Simulation summary

| compound | space group | case | functional | remark | result |
|---|---|---|---|---|---|
| CaPdSi | P21/c | - | r²SCAN | - | one-dimensional r.m.s. amplitude of vibration of calcium atoms at 298 K 0.098 Å; one-dimensional r.m.s. amplitude of vibration of palladium atoms at 298 K 0.094 Å; one-dimensional r.m.s. amplitude of vibration of silicon atoms at 298 K 0.096 Å |
| CoMn2Ti2S8 | C2/m | at 600 K | r²SCAN | metallic, and in good metals electrons carry most of the heat; the lattice part leaves out scattering by electrons, so may be too high | lattice thermal conductivity (kL) 1.5 W/(m K); lattice thermal conductivity κ_pure of isotopically pure material 1.5 W/(m K); lattice thermal conductivity at a crystallite size of 100 nm 1.3 W/(m K); lattice thermal diffusivity 0.63 mm²/s; CV 2.30 MJ/(m³ K); heat-capacity-weighted mean anharmonic linewidth relative to frequency (%) 7.6 |
| Sr3Al4O9 | P-1 | - | r²SCAN | - | Fröhlich coupling constant αh 12; electron Fröhlich coupling constant 2.6 |
| Tl2ZrS3 | P21/m | - | r2SCAN+rVV10 and r2SCAN | - | centre of the most intense infrared absorption band 153 cm⁻¹; intensity of the strongest infrared line 1372 km/mol; sum of IR intensities 3706 km/mol; highest polar longitudinal optical phonon frequency 345 cm⁻¹ |